Computed values

With PBEsol, we obtain for B1 HfC ((001) biaxial strain, ε<sub>∥</sub> = +2%, ε<sub>⊥</sub> = 0) a near-Fermi-level density of states (DOS, window half-width ≈ 0.2 eV) of 0.144 states/eV per atom, a strain energy of 18.38 meV atom⁻¹ and an avg. in-plane stress (+ = tension) of 11.59 GPa.

Calculations on tetragonal InSi<sub>2</sub>TaO<sub>8</sub> in I-4m2 with PBEsol yield a theoretical direct gap E<sub>g</sub>,dir of 3.979 eV.